Computed values

Compound & Space group & Case & Theory & Remark & Result \\
\hline
R3m InGaZnO4 with 25% of the Zn atoms replaced by Si (3.1×10²¹ cm⁻³) & - & gallium and zinc occupying different crystal layers, neutral dopant superlattice, r2SCAN cell parameters of the undoped host, SOC excluded & r2SCAN & not checked against measurements & dopant scattering potential for electrons (rms matrix element times cell volume, between states 1.12 Å⁻¹ apart and 2.69 eV from the band edge) 13 eV Å³ \\
amorphous 2:1:2 indium-gallium-zinc oxide & - & Ga atom (neighbours O at 1.85, 1.85 and 1.87 Å; nearest metal Zn at 2.89 Å; 1.87 Å from the defect) with the most spin in its sphere at an O vacancy (charge +1; the missing O was bonded to 1 In, 1 Ga and 1 Zn; nearest metals Ga at 1.9 Å, Zn at 2.1 Å, Zn at 2.6 Å, In at 3.0 Å and Ga at 3.7 Å) & HSE06 on r2SCAN geometries & a learned potential made the glass; this form is never the stable one in HSE06 & net s spin on the atom (in its PAW sphere) 0.089 electrons; net p spin on the atom (in its PAW sphere) 0.111 electrons; net d spin on the atom (in its PAW sphere) 0.011 electrons \\
the MnP-type NiSi(010) / C11b MoSi2(110) junction & - & listed from the bottom up, matched at 5:8 surface cells, strained by up to 2.4%, each crystal's close-packed rows turned from the last one's by 2° & PBEsol + Landauer transport & the same calculation in r2SCAN missed its lab check on sharp joins of pure metals; an idealized interface; sensitive to the cell, as the crystal has few channels; a lower structure may exist & specific resistance 13.4 fΩ m²; mean electron reflection probability (incident from the lower NiSi) 90.5 %; mean electron reflection probability (incident from the upper MoSi2) 54.3 %; Landauer conductance per area 0.05413 ×10¹⁵ S/m² \\
gas-phase dissociative ionization e⁻ + tBuI → tBu + I⁺ + 2 e⁻ & - & parent molecule: tert-butyl iodide & r2SCAN-D4//ωB97X-D3(BJ) & - & thermochemical threshold energy at 0 K 12.45 eV \\
bare Cu(111) & - & C atom (in C4H13AlN; bonded to 3 H and C) of reacted AlH3(NEtMe2) (split into C4H13AlN (on Cu) and H (on Cu)), coverage 1.14 per nm² & RPBE ΔSCF on r2SCAN+rVV10 geometries & not checked against measurements; other products may be lower; the hole is probably overscreened in this small cell & core-level C 1s binding-energy shift (relative to C bonded to 3 H and C in gaseous AlH3(NEtMe2), after adding the adsorbate-free surface's work function) -0.86 eV \\
HfSiO4 & I41/amd & B migration by the interstitial mechanism, path: the lowest for long-range travel along one line, charge -1 & HSE06 & a rival form or path lies close; not checked against measurements & migration volume (positive if pressure raises the barrier) -8.0 Å³; slope of the migration barrier with tensile biaxial strain in the (001) plane 202 meV/%; slope of the migration barrier with tensile strain under uniaxial stress along [100] (minimum over orientations) -14 meV/%; slope of the migration barrier with tensile strain under uniaxial stress along [100] (maximum over orientations) 207 meV/% \\
one excess H2O in molecular or dissociated (2 OH) form in a-InGaZnO (In/Ga/Zn = 2/1/1) & - & at a site beside a void where it rests at charge 0 as two hydroxyls, with O bonded to Zn at 1.97 Å, Zn at 2.04 Å, Ga at 2.08 Å, and O bonded to Zn at 2.01 Å, In at 2.23 Å, In at 2.35 Å & r2SCAN & a learned potential made the glass; not checked against measurements, and a related check on crystals missed; one site in one model; includes a lasting rearrangement of the glass & energy as two hydroxyls less that as the whole molecule -1.03 eV \\
Ru(0001), with a quarter layer of O in hcp hollows (2×2) & - & surface O atom (bonded to 3 Ru, and to Mo of the adsorbate; 0.1 Å above the adsorbate-free surface's top heavy atom) beside intact adsorbed MoF6, coverage 0.99 per nm² & PBEsol ΔSCF on r2SCAN+rVV10 geometries & its lab check passed, but had no case like this; partly dissociated, with a bond stretched by over 18% & core-level O 1s binding energy (from the Fermi level, calibrated to one measured line) 530.92 eV \\
a-InGaZnO4 at a low density of 5.53 g/cm³ & - & In atom (with a share of the trapped electrons; neighbours O at 2.12, 2.20 and 2.20 Å; nearest metal In at 2.88 Å; 5.23 Å from the defect) at interstitial H (charge -1; as a hydroxyl; nearest metals In at 2.5 Å, Ga at 2.5 Å, Ga at 2.6 Å, Zn at 2.6 Å and In at 3.1 Å) & r2SCAN ΔSCF & not checked against measurements; a learned potential made the glass; metals trap two of the electrons, and in HSE06 such forms are almost never as stable as charge +1; includes a lasting rearrangement of the glass; without the cell's charged background, about 0.2 eV higher per unit of positive charge & core-level In 3d binding-energy shift (relative to its element's mean in the defect-free film) -0.37 eV \\
cubic NiAl & Pm-3m, #221 & zinc on the aluminum site (Zn_Al) & LAK + defect scattering theory & not checked against measurements & residual resistivity in the dilute limit 0.439 μΩ cm per at.% \\
reaction TiCp(NH)* → Ti(NH)* + (Cp)* on N/Ti-terminated TiN(100) & - & - & harmonic transition-state theory on RPBE//rev-vdW-DF2 & - & log10 of the forward rate constant in s⁻¹ (200 °C) -11.9; log10 of the forward rate constant in s⁻¹ (300 °C) -7.5; log10 of the forward rate constant in s⁻¹ (400 °C) -4.3; log10 of the backward rate constant in s⁻¹ (300 °C, per site at unit coverages) 10.9 \\
vacancy-compensated Cd-doped Pca2₁ HfO2, Cd on 9.38% of cation sites and vacancies on 4.69% of O sites & - & 0 GPa, Hf29Cd3O61 quasirandom supercell, single configuration, single domain, 1-axis on the long axis, 3-axis on the polarization vector as defined from cubic fluorite & r2SCAN+rVV10 & not checked against measurements & elastic constant C11 347 GPa; elastic constant C22 366 GPa; elastic constant C33 368 GPa; elastic constant C23 131 GPa; elastic constant C13 126 GPa; elastic constant C12 156 GPa \\
amorphous In-Ga-Zn oxide (In:Ga:Zn = 3:1:2) & - & O atom (bonded to 2 In and 1 Ga; 2.46 Å from the defect) at an O vacancy holding two H (charge 0; as two H on metals; the missing O was bonded to 4 In; nearest metals In at 1.9 Å, In at 2.2 Å, In at 2.4 Å, In at 2.4 Å and Ga at 3.4 Å) & HSE06 on r2SCAN geometries & such values missed their lab check; a learned potential made the glass & quadrupole coupling C_Q of ¹⁷O 4.30 MHz \\
amorphous WO3 with 4.1 OH per nm² (a model of tungsten's native oxide) & - & reaction pyridine → C5H4N* + H* (by C-H scission), 1.46 nm² cell & HSE06-D3(BJ)//r2SCAN+rVV10 & r2SCAN+rVV10 missed its lab check on barriers; a lower path may exist; one patch of a glass that a learned potential made & activation barrier (from the adsorbed state) 2.76 eV; transition-state energy (relative to the separated reactants) 1.53 eV \\
monoclinic HfO2 & P21/c & interstitial H next to interstitial H, charge +1, spin 1/2, about C1 symmetry, nucleus: Hf with 7 O at 2.06 to 2.25 Å, 3.2 Å from the atom with the most spin & DD-PBE0 on HSE06 geometries & this charge is never the stable one & net spin on the atom (in its Voronoi cell) 0.153 electrons \\
gas-phase dissociation isoprene → CH3C(CH2)CHCH + H & - & parent molecule: 2-methyl-1,3-butadiene & B2GP-PLYP-D3(BJ)//ωB97X-D3(BJ) & not checked against measurements & bond dissociation energy at 0 K 4.68 eV \\
H-covered Si(100)-p(2×1) with all dimers doubly occupied (one H per dimer Si) & - & surface Si atom (bonded to 3 Si, and to O of the adsorbate; level with the adsorbate-free surface's top heavy atom) beside reacted acetone (turned into C3H7O (with H from the slab, on Si)), coverage 0.85 × 10¹⁴ cm⁻² & HSE06 ΔSCF on r2SCAN+rVV10 geometries & other products may be lower & core-level Si 2p3/2 binding energy (from the vacuum level of the adsorbate-free surface, calibrated to one measured line) 104.73 eV; core-level Si 2p3/2 binding-energy shift (relative to the substrate's own line) 0.82 eV \\
regular Si-O bond near the interface of orthorhombic Hf0.5Zr0.5O2(100) on amorphous SiO2 & - & 0.6 Å into the amorphous SiO2 from interface 1, total charge 0, reaction: among the atoms of Si-O + H2O, a step that breaks Hf-O, Hf-O and O-H and forms Hf-O and O-H & HISS + transition-state theory with a kT/h prefactor & one path at one site in one model; a more direct path may be much lower; not checked against measurements & log10 of the zero-point-corrected forward rate per second (at 125 °C) -10.2; log10 of the zero-point-corrected forward rate per second (at 400 °C) -0.5; log10 of the zero-point-corrected reverse rate per second (at 125 °C) 8.7; log10 of the zero-point-corrected reverse rate per second (at 400 °C) 10.6 \\
surface reaction SiBrCH3_ads → CH3_ads + SiBr_ads on C54 TiSi2(111), Si termination & - & - & r2SCAN+rVV10//rev-vdW-DF2 & the same calculation in rev-vdW-DF2 missed its lab check & activation barrier from the adsorbed reactant 1.52 eV \\
HF2⁻-induced splitting of the Si–N bond of the water-solvated silicon nitride cluster Si(NH2)2(OH)-NHSiH3 & - & 3 additional explicit water molecules, 1 M etchant, associative mechanism & r2SCAN-D4/SMD//B3LYP-D4 & this method missed its lab check; in ωB97M-V/SMD it lies below a neighboring minimum, so is no barrier from that side & Gibbs energy of the second transition state relative to the separated reactants (H transfer, 25 °C) 23.3 kJ/mol; Gibbs energy of the third transition state relative to the separated reactants (H transfer, 25 °C) 26.6 kJ/mol; Gibbs energy of the fourth transition state relative to the separated reactants (Si-N breaks, 25 °C) -2.4 kJ/mol \\
non-polar orthorhombic HfO2 (space group Pbcn) doped with 6.25 cat.% Sn & - & no applied stress, one SQS realization with cell contents Hf30Sn2O64 & r2SCAN+rVV10 & not checked against measurements & energy relative to the polar Pca21 phase 41.8 meV per formula unit \\
monoclinic ZrO2 & - & fluorine–hydrogen complex (F_O–H_i), charge +1, spin 1/2, on the O site with 3 Zr at a mean 2.09 Å, about C1 symmetry, nucleus: Zr with 7 O at 2.05 to 2.25 Å, 3.34 Å from the atom with the most spin & PBEsol on HSE06 geometries & not checked against measurements; this charge is never the stable one & quadrupole coupling eQVzz/h of ⁹¹Zr -30.8 MHz \\
layer of O* adatoms on Si-terminated TiSi(210) (axis convention b < c < a) & - & supercell area of 0.97 nm² & r2SCAN+rVV10//rev-vdW-DF2 & not checked against measurements; may be too high, as it was run without spin & mean formation energy per adsorbate (1.0 per nm², against O2(g)) -4.12 eV; mean formation energy per adsorbate (4.1 per nm², against O2(g)) -4.08 eV; mean formation energy per adsorbate (6.2 per nm², against O2(g)) -4.04 eV; mean formation energy per adsorbate (8.2 per nm², against O2(g)) -4.00 eV \\
5-layer stack of MoS2 in AbA BcB CaC AbA CaC stacking & - & site order: bottom to top, uppercase = anion & rev-vdW-DF2 with spin-orbit coupling & not checked against measurements & valence band maximum relative to the vacuum above (at Γ) -5.511 eV; share of the valence band maximum on layer 1 from the bottom 1 %; share of the valence band maximum on layer 2 from the bottom 10 %; share of the valence band maximum on layer 3 from the bottom 34 %; share of the valence band maximum on layer 4 from the bottom 44 %; share of the valence band maximum on layer 5 from the bottom 11 % \\
SiF3I* dissociation to SiF3* + I* over the Ru/Si-terminated CsCl-type RuSi(110) slab & - & - & r2SCAN+rVV10//rev-vdW-DF2 & not checked against measurements & reaction energy (each species adsorbed separately) -1.54 eV \\
amorphous SiO2 with 4.1 OH per nm² & - & reaction O-H* + Hf(NMe2)4 → O-Hf(NMe2)3* + HNMe2 (Hf(NMe2)4 = tetrakis(dimethylamido)hafnium) at a full inhibitor layer of (3-aminopropyl)triethoxysilane (bound by APTES + H* → SiC7H18NO2* + C2H6O; 1.4 per nm²), less one molecule per cell,, 1.45 nm² cell, gas at 10 Pa & transition-state theory on HSE06-D3(BJ)//r2SCAN+rVV10 & not checked against measurements; from a constrained structure, not a true saddle; one patch of a glass that a learned potential made; the slab has a lower form; with estimated vibrations & log10 of the reverse rate constant in s⁻¹ (250 °C) 3.0; log10 of the reaction probability per collision (250 °C) 0.0 \\
tetragonal ZrSiO4 & I4_1/amd, #141 & nitrogen on the oxygen site (N_O), charge 0, spin 1/2, about Cs symmetry, nucleus: Zr with 7 O at 2.12 to 2.30 Å and 1 N at 2.19 Å, 2.19 Å from the atom with the most spin & PBEsol on HSE06 geometries & the isotropic part lacks core polarization & axial ⁹¹Zr hyperfine coupling b (A∥ = a + 2b) -0.88 MHz \\
GaN & - & boron–vacancy complex (B_Ga–Vac_Ga), M_tot = 2 μ_B at q = +1, M_tot = 3 μ_B at q = 0 & HSE06 & the same atoms are lower as another defect; may be a broken-symmetry spin state; the spin is unsure & transition level above valence band (+1/0) 0.76 eV; transition level below conduction band (+1/0) 2.45 eV \\
clean W(110) & - & reaction Hf(MeCp)2Me(OMe) → Hf(MeCp)2(OMe)* + Me* (Hf(MeCp)2Me(OMe) = methoxo(methyl)bis(methylcyclopentadienyl)hafnium) at a full inhibitor layer of acetic acid (bound by AcOH → C2H3O2* + ½ H2; 7.4 per nm²), less one molecule per cell,, lateral cell area 1.48 nm², under 10 Pa of gas & transition-state theory on rev-vdW-DF2//r2SCAN+rVV10 & not checked against measurements; from a constrained structure, not a true saddle; the final products' energy is unknown; the inhibitors move aside, over an unknown barrier; with estimated vibrations & log10 of the net rate per site in s⁻¹, ignoring competing reactions (150 °C) -47.8; log10 of the net rate per site in s⁻¹, ignoring competing reactions (250 °C) -39.7; log10 of the net rate per site in s⁻¹, ignoring competing reactions (350 °C) -34.1 \\
GaAs & - & nitrogen–vacancy complex (N_As–Vac_Ga), net charge -3 e & r2SCAN & such values missed their lab check, which had only other elements; one k-point can split like atoms by about 0.3 eV & initial-state Ga 2p binding-energy shift from the perfect crystal (mean over 3 atoms 2.6 Å from the defect's centre) -0.72 eV; initial-state Ga 2p binding-energy shift from the perfect crystal (mean over 6 atoms 4.2 Å from the defect's centre) -0.82 eV \\
amorphous AlN & - & reaction Al-N + H2O → Al-OH + H-N of one molecule with one Al-N bond, at one 2.04 Å bond picked for a low transition state, with the attacked Al bonded to 4 N, and the leaving N to 4 Al at angles of 87°, 114° and 116° to the bond & PBE0-D3(BJ) on r2SCAN+rVV10 geometries & barely checked against measurements; a learned potential made the glass; probably about 0.2 eV too low, to judge by coupled cluster on molecules; the search is unsure in glasses with a metal & transition-state energy (relative to the free gas and the empty glass) 0.11 eV; activation barrier (from the molecule's lowest state beside the bond) 0.14 eV \\
the sublimation 1/2 Al2(mmp)2Cl4(s) → AlC5Cl2H11O2(g) & - & molecular crystal, space group P21/c, 2 formula units per primitive cell, hypothetical packing copied from the Ga analogue & r2SCAN+rVV10//rev-vdW-DF2 & the same calculation in rev-vdW-DF2 missed its lab check on differences between like compounds & static sublimation energy (no vibrations) 186.2 kJ/mol; sublimation enthalpy at 298 K (estimated as the static energy minus 2RT) 181.2 kJ/mol \\